Calculated properties

Compound	System	Functional	Remark	Harmonic wavenumber [cm-1]
SiO2 (amorphous, surface OH: 4.1 nm⁻²)	band of the antisymmetric Si-Cl stretch of Cl bonded to Si (one mode per cell) at the reacting site after the step O-H* + SiHCl3 → O-SiHCl2* + HCl, 1.5 nm² supercell	rev-vdW-DF2	such values missed their lab check in r2SCAN+rVV10; one small patch, and a learned potential made the glass; the product may have lower forms	557